With r2SCAN-D4//PBE0-D3(BJ), we obtain for the gas-phase reaction Al(EtCp) → Al(CH3) + cyclo[C(CH2)CHCHCHCH] (remark: not checked against measurements) a reaction enthalpy at 298 K of 260.4 kJ/mol. Calculations on the gas-phase reaction P(OiPr)3 + H2O → P(OH)(OiPr)2 + iPrOH with ωB97M-V//PBE0-D3(BJ) (remark: not checked against measurements) yield a reaction enthalpy at 298 K of 11.8 kJ/mol, a Δ<sub>r</sub>G (298 K, 1 bar) of -1 kJ/mol, a Δ<sub>r</sub>G (500 K, 1 bar) of -11 kJ/mol and a Δ<sub>r</sub>G (700 K, 1 bar) of -22 kJ/mol. Calculations on the gas-phase addition MoO2(acac)2 + NH3 → MoO(acac)2(NH2)(OH) (acac: acetylacetonate) with PBE0-D3(BJ)//ωB97X-D3(BJ) (remark: not checked against measurements) yield an enthalpy of reaction at 298 K of 59.6 kJ/mol. Calculations on the gas-phase reaction MoCl5 + Si(OH)(OSiH3)3 → Mo(OH)Cl4 + SiCl(OSiH3)3 (second reactant: a molecular model of a lone silanol; surface modeled: silica) with ωB97M-V//ωB97X-D3(BJ) (remark: not checked against measurements) yield an enthalpy of reaction at 298 K of -0.4 kJ/mol, a reaction Gibbs energy Δ<sub>r</sub>G at 100 °C and 1 bar of -3.9 kJ/mol, a reaction Gibbs energy Δ<sub>r</sub>G at 200 °C and 1 bar of -4.7 kJ/mol, a reaction Gibbs energy Δ<sub>r</sub>G at 300 °C and 1 bar of -5.4 kJ/mol and a reaction Gibbs energy Δ<sub>r</sub>G at 400 °C and 1 bar of -6.2 kJ/mol. Calculations on the gas-phase reaction SiCl3(NHMe) → SiHCl3 + HN=CH2 with ωB97M-V//PBE0-D3(BJ) in PySCF (remark: not checked against measurements) yield a reaction enthalpy at 298 K of 185.1 kJ/mol. Calculations on the gas-phase reaction B(OEt)3 + H2O → B(OH)(OEt)2 + EtOH with CCSD(T)//PBE0-D3(BJ) (remark: not checked against measurements) yield a reaction enthalpy at 298 K of 8.7 kJ/mol. With PBE0-D3(BJ), we obtain for the gas-phase reaction V(NMe2)4 → VH(NMe2)3 + MeN=CH2 (remark: not checked against measurements) a reaction enthalpy at 298 K of 203.1 kJ/mol and a reaction entropy change at 298 K, 1 bar of 191 J/(mol K). With ωB97M-V//PBE0-D3(BJ), we obtain for the gas-phase reaction Mn(EtCp)2 + HF → Mn(EtCp)F + EtCpH (remark: not checked against measurements; the functionals disagree widely; a ground state's spin is unsure) a reaction enthalpy at 298 K of -7.4 kJ/mol, a Δ<sub>r</sub>G (298 K, 1 bar) of -38 kJ/mol, a Δ<sub>r</sub>G (500 K, 1 bar) of -57 kJ/mol and a Δ<sub>r</sub>G (700 K, 1 bar) of -75 kJ/mol. With PBE0-D3(BJ), we obtain for the gas-phase reaction SiEt4 → SiHEt3 + C2H4 (remark: not checked against measurements) a reaction enthalpy at 298 K of 142.9 kJ/mol and a reaction entropy change at 298 K, 1 bar of 169 J/(mol K). Calculations on the gas-phase reaction CoCp(C2H4)2 + H2 → CoH(C2H4)2 + CpH with r2SCAN-D4//PBE0-D3(BJ) (remark: not checked against measurements; a ground state's spin is unsure) yield a reaction enthalpy at 298 K of 183.0 kJ/mol. With CCSD(T)//PBE0-D3(BJ), we obtain for the gas-phase reaction HfI4 + H2O → HfI3(OH) + HI (remark: not checked against measurements) a reaction enthalpy at 298 K of -3.4 kJ/mol. With rev-vdW-DF2//PBE0-D3(BJ), we obtain for the gas-phase reaction Al(CH3CH(CH3)O)(C2H5)2 → Al(C2H5)2(CH3) + CH3CHO (remark: not checked against measurements) a reaction enthalpy at 298 K of 170.5 kJ/mol. Calculations on the gas-phase ligand exchange Cu(acac)2 + AlCl3 → Cu(acac)Cl + Al(acac)Cl2 (acac: acetylacetonate) with ωB97M-V//ωB97X-D3(BJ) (remark: not checked against measurements) yield an enthalpy of reaction at 298 K of -118.3 kJ/mol, a reaction Gibbs energy Δ<sub>r</sub>G at 100 °C and 1 bar of -123.8 kJ/mol, a reaction Gibbs energy Δ<sub>r</sub>G at 200 °C and 1 bar of -125.0 kJ/mol, a reaction Gibbs energy Δ<sub>r</sub>G at 300 °C and 1 bar of -126.2 kJ/mol and a reaction Gibbs energy Δ<sub>r</sub>G at 400 °C and 1 bar of -127.4 kJ/mol. With RPBE//PBE0-D3(BJ), we obtain for the gas-phase reaction CH3N(CH3)CHCH2 → CH3NCHCH2 + CH3 a reaction enthalpy at 298 K of 239.1 kJ/mol. With PW6B95-D3(BJ)//ωB97X-D3(BJ), we obtain for the gas-phase silylation Ir(EtCp)(cod) + SiH4 → Ir(SiH3)(cod) + EtCpH (EtCpH: 1-ethylcyclopentadiene, cod: 1,5-cyclooctadiene) (remark: not checked against measurements) an enthalpy of reaction at 298 K of 201.3 kJ/mol. Calculations on the gas-phase reaction MoHI3 → MoI2 + HI with r2SCAN-D4//PBE0-D3(BJ) (remark: not checked against measurements) yield a reaction enthalpy at 298 K of 212.8 kJ/mol.